Calculated properties

InCuPt2 in Pmmm by DFT (PBEsol) => formation energy -0.3 eV atom⁻¹
AlKS2 in Ama2 by SevenNet-0 (machine-learned potential) => V/N 31 Å^3/atom
InY5N6 in P2/m, +2.4% (010) biaxial strain by GW (G0W0 from r2SCAN) => calculated direct gap E_g,dir 1.232 eV
Sn4PbMgSe5S in Pm by DFT (PBEsol) => calculated density 6.134 g/cm^3, mean distance to the closest neighbouring atom 2.821 Å, unit cell dimension a 7.281 Å, cell length b 4.155 Å, lattice parameter c 10.14 Å, conventional unit-cell parameter β 91.06 deg
WMoBaK2O8 in R3m by DFT (PBEsol) => formation energy -2.4 eV atom⁻¹
WMgO4 in I4_1/a by DFT (PBEsol) => static dielectric constant ε_0 20 [observed: WMgO4 (P2/c): static permittivity = 18 (298 K, eps22 component, 5-500 kHz)]
L10 NiFe in P4/mmm, +3% uniaxial strain along [100], other dimensions held by TPSS (remark: doubtful) => energy relative to the unstrained structure 11.35 meV per atom
Zn3Cd3S2Te4 in Cm, +0.5% (001) biaxial strain by HSE06 hybrid DFT => unit cell dimension a 22.67 Å, cell length b 4.336 Å, lattice parameter c 7.065 Å, calculated density 5.298 g/cm^3, mean distance to the closest neighbouring atom 2.555 Å, shortest center-to-vertex distance in the S coordination polyhedron 2.381 Å
RhCo4 in I4/m by DFT (PBEsol) => formation energy 0.1 eV atom⁻¹
Ga2ZnSc3 in P4/mmm by PET-OMat-S (machine-learned potential) => lowest Γ-point phonon frequency excluding acoustic modes (imaginary reported as negative) 102.4 cm-1
CoCsS2 in Immm, under uniaxial strain of -3.6% in the [001] direction, other dimensions fixed by MACE-MPA-0 (machine-learned potential) (remark: doubtful: it relaxed to a cell whose proportions differ from the given one's by over 8%; without LO-TO splitting) => top zone-centre optical mode 320 cm-1
OsBeGe in I4mm by LAK => V/N 12 Å^3/atom
Ru3WMo4 in I4/mmm by HSEsol => calculated E_gap 0.0 eV
NbTi5C3N3 in P3m1 by SG4 => V/N 10 Å^3/atom
Bi2O2S in Pnnm, at 12 GPa by r2SCAN meta-GGA => longest center-to-vertex distance in the S coordination polyhedron 3.728 Å, dilatation ΔV/V -11.43 %
In3Zn2Sn in P4/mmm by vdW-DF-cx (remark: doubtful: it includes the strain energy of another functional's geometry) => formation energy 0.1 eV atom⁻¹
PbK2Se2 in P-3m1 by DFT (PBEsol) => C33 24.46 GPa, C44 13.68 GPa, ν_H 0.343, speed of sound (longitudinal, polycrystalline) 2.869 km s⁻¹, polycrystalline transverse sound velocity 1.404 km s⁻¹, Debye temperature from elastic constants 147.7 K
AuCsS3 in C2/c by rSCAN (remark: doubtful: it includes the strain energy of another functional's geometry) => formation energy -0.6 eV atom⁻¹
Sn2Ni2PbO7 in I4/mmm by DFT (PBEsol) (remark: not the ground state) => total magnetic moment per atom 0.3 Bohr magnetons per atom
Ag2Ba2AsP in P-6m2 by PET-MAD-S 1.6 (machine-learned potential) => C44 30.82 GPa, ν_H 0.232, speed of sound (longitudinal, polycrystalline) 4.008 km s⁻¹, polycrystalline transverse sound velocity 2.368 km s⁻¹, Debye temperature from elastic constants 260.5 K
ZrGeO4 in Cmmm by DFT-LDA => calculated direct gap E_g,dir 1.289 eV
Au2InSb in Pm, uniaxial [010] strain of +1.5% by DFT (PBEsol) => D(E) averaged from about 0.2 eV below to about 0.2 eV above E_F 0.395 states/eV per atom, average Fermi velocity 9.064 10⁵ m/s, energy relative to the unstrained structure 0.785 meV per atom, applied uniaxial stress (σ > 0 for tension) 0.570 GPa
shandite-type In2Ni3Se2 by mBEEF => D(E) averaged from about 0.2 eV below to about 0.2 eV above E_F 0.483 states/eV per atom
ZnIrBa2N in P4/mmm by SevenNet-l3i5 (machine-learned potential) => G_H 29.09 GPa, Young's modulus (Voigt–Reuss–Hill average) 75.09 GPa, C11 76.41 GPa, C12 7.79 GPa, C13 48.20 GPa, C33 336.1 GPa
VF2Cl2 in P2/c, at 3 GPa by HISS => largest atomic spin magnetic moment 0.887 Bohr magnetons
CaHgF4 in P4/mmm by DFT (PBEsol) => bulk elastic modulus 95 GPa
SnLa2BaO6 in R3, uniaxial [0001] strain of -1.5% by r2SCAN meta-GGA => energy relative to the unstrained structure 0.822 meV per atom, applied uniaxial stress (σ > 0 for tension) -1.021 GPa
CuRhHf2 in P4/mmm by DFT-LDA => D(E) averaged from about 0.2 eV below to about 0.2 eV above E_F 0.985 states/eV per atom, average Fermi velocity 3.474 10⁵ m/s
Ba2FeInO6 in Fm-3m by DFT (PBEsol) (remark: not the ground state) => V/N 13 Å^3/atom
Al2AgNiRu in I4mm by PET-OMat-S (machine-learned potential) => lowest Γ-point phonon frequency excluding acoustic modes (imaginary reported as negative) 98.32 cm-1
PtCu in R-3m by DFT-LDA => calculated E_gap 0.0 eV
Nb2AlTiO8 in C222 by DFT (PBEsol) (remark: doubtful: it relaxed to a cell whose proportions differ from the given one's by over 8%) => V/N 12 Å^3/atom